formula, space group, system, theory, result
CaMn2P2, I4/mmm, -, PBEsol, unit cell dimension a 3.812 angstrom; cell parameter along the c axis 9.859 angstrom; mass density 4.912 g cm⁻³; average nearest-neighbor distance 2.380 angstrom; avg. distance from Ca to its 16 NNs 3.058 angstrom
Cs2AcLaTeS3, Pm, -, r2SCAN, V/N 36.8 Å3/atom
A15 V3Ir, -, "+0.75% shear, axes [001] and [110]", r2SCAN, min. optical phonon freq. at Γ (imag. as negative) 138.3 cm-1
TaNb2S6H3, Cm, -, LDA, calculated band gap 1.45 eV